[PBE] AgCuCl2 in P3m1, -1.2% biaxial strain in the (0001) plane: strain component in the direction normal to (0001) = 1.217 %
[PBEsol] W2Mo2Ge3Si5 in Pm: formation energy = -0.36 eV per atom